optB86b-vdW run on AlNb2TiC3 (space group R3m) finished: near-Fermi-level density of states (DOS, window half-width ≈ 0.2 eV) = 0.631 states/eV per atom
AM05 run on RhMo3 (space group Pm-3n), same cell size and shape as Nb3Rh finished: near-Fermi-level density of states (DOS, window half-width ≈ 0.2 eV) = 1.508 states/eV per atom
PBEsol run on NbTa2HfC4 (space group Pmmm) finished: near-Fermi-level density of states (DOS, window half-width ≈ 0.2 eV) = 0.311 states/eV per atom, G_VRH = 228.3 GPa, aggregate Young's modulus Y (VRH) = 551.5 GPa, ν_VRH = 0.208, polycrystalline longitudinal sound velocity = 7.011 km s⁻¹, shear sound speed (polycrystalline) = 4.259 km s⁻¹
LDA run on Ga2LaGe2 (space group P-3m1) finished: near-Fermi-level density of states (DOS, window half-width ≈ 0.2 eV) = 0.385 states/eV per atom
LDA run on AgPd7 (space group Fm-3m) (remark: doubtful) finished: near-Fermi-level density of states (DOS, window half-width ≈ 0.2 eV) = 1.574 states/eV per atom
HSE06 run on LuBaTe2 (space group P4/mmm), same cell size and shape as BaLaTe2 finished: near-Fermi-level density of states (DOS, window half-width ≈ 0.2 eV) = 0.580 states/eV per atom, mean Fermi speed = 5.705 10⁵ m/s
r2SCAN+SOC run on Pd3W2Nb (space group P4/mmm) finished: near-Fermi-level density of states (DOS, window half-width ≈ 0.2 eV) = 0.622 states/eV per atom
r2SCAN run on MoZrN (space group P4/nmm), +1% strain applied along the [110] axis finished: near-Fermi-level density of states (DOS, window half-width ≈ 0.2 eV) = 0.398 states/eV per atom, direction-averaged Drude plasma frequency = 5.015 eV, orientation-averaged ρλ product = 12.44 10⁻¹⁶ Ω m², energy relative to the unstrained structure = 1.607 meV atom⁻¹, uniaxial stress (tension positive) = 4.014 GPa